AgCsSe4 (P212121); r²SCAN+rVV10; mean electron effective mass 1.10 m_e
CdMg3RbSb3 (Pmm2); r²SCAN+rVV10; mean electron effective mass 0.31 m_e